First-principles data

Task: estimate the LDA on r2SCAN+rVV10 geometries result for a free-standing (011) film of 8 cation layers cut from monoclinic (P21/c) ZrO2 (with 1 × (O replaced by NH) on each face per 38 Å² cell) (remark: not checked against measurements; sensitive to the arrangement of H).
Answer: magnitude of the vacuum-level step across the film 0.00 eV

Task: estimate the r2SCAN+rVV10 result for a free-standing (010) film of 6 cation layers cut from monoclinic (P21/c) HfO2 (with 2 HCl taken up on each face per 26 Å² cell) (remark: not checked against measurements; sensitive to the arrangement of H).
Answer: magnitude of the vacuum-level step across the film 0.00 eV and change in ionization potential relative to the bare film (from the bulk VBM, averaged over both surfaces) 0.17 eV

Task: estimate the r2SCAN on r2SCAN+rVV10 geometries result for a β-Ga2O3 film (C2/m phase, (-201) orientation, free-standing, 6 cation layers) (indexed on a 12.2 × 3.0 × 5.8 Å cell, 2×1 cell, with 2 HF taken up on each face per 45 Å² cell) (remark: not checked against measurements; sensitive to the arrangement of H).
Answer: magnitude of the vacuum-level step across the film 0.00 eV

Q: What does HSE06 on r2SCAN+rVV10 geometries give for an unsupported 4-cation-layer Hf0.5Zr0.5O2 (001) slab cleaved from the tetragonal P42/nmc phase (indexed on a 3.6 × 3.6 × 5.2 Å cell, Hf and Zr in alternate planes, with 2 H2O taken up on each face per 26 Å² cell) (remark: not checked against measurements; it may have no barrier to the lower form; sensitive to the arrangement of H; only metastable)?
A: The magnitude of the vacuum-level step across the film is 0.60 eV and the change in ionization potential relative to the bare film (from the bulk VBM, averaged over both surfaces) is -2.38 eV.

Task: estimate the r2SCAN+rVV10 result for free-standing wz-AlN(11-20) (bulk space group P6_3mc, thickness of 10 cation layers) (with 1 HCl taken up on each face per 27 Å² cell) (remark: not checked against measurements; sensitive to the arrangement of H).
Answer: magnitude of the vacuum-level step across the film 0.00 eV and change in ionization potential relative to the bare film (from the bulk VBM, averaged over both surfaces) 1.48 eV

Q: What does HSE06 on r2SCAN+rVV10 geometries give for a free-standing (101)-oriented anatase TiO2 film (I41/amd, 4 cation layers thick) (2×1 cell, with 2 × (O replaced by NH) on each face per 39 Å² cell) (remark: not checked against measurements; sensitive to the arrangement of H)?
A: The magnitude of the vacuum-level step across the film is 0.01 eV and the change in ionization potential relative to the bare film (from the bulk VBM, averaged over both surfaces) is -1.35 eV.

Task: estimate the r2SCAN+rVV10 result for free-standing wz-ZnO(10-10) (bulk space group P6_3mc, thickness of 6 cation layers) (2×1 cell, with 2 × (O replaced by NH) on each face per 34 Å² cell) (remark: not checked against measurements; unsure, as the film's gap is nearly or fully closed in r2SCAN+rVV10; sensitive to the arrangement of H).
Answer: magnitude of the vacuum-level step across the film 0.00 eV

Q: What does r2SCAN+rVV10 give for an unsupported monoclinic θ-Al2O3(001) film (C2/m, 6 cation layers) (indexed on a 11.8 × 2.9 × 5.6 Å cell, 2×1 cell, with 2 × (O replaced by NH) on each face per 34 Å² cell) (remark: not checked against measurements; sensitive to the arrangement of H)?
A: The magnitude of the vacuum-level step across the film is 0.00 eV and the change in ionization potential relative to the bare film (from the bulk VBM, averaged over both surfaces) is -1.27 eV.

Q: What does PBEsol on r2SCAN+rVV10 geometries give for free-standing SnO2 in the rutile structure (P42/mnm, (110) slab, thickness = 4 cation layers) (2×1 cell, with 2 HCl taken up on each face per 43 Å² cell) (remark: not checked against measurements; sensitive to the arrangement of H)?
A: The magnitude of the vacuum-level step across the film is 0.00 eV.

Task: estimate the LDA on r2SCAN+rVV10 geometries result for an unsupported (111) thin film of fluorite-structured CeO2 (Fm-3m) with 5 cation layers (with 1 NH3 taken up on each face per 51 Å² cell) (remark: not checked against measurements; sensitive to the arrangement of H).
Answer: magnitude of the vacuum-level step across the film 0.00 eV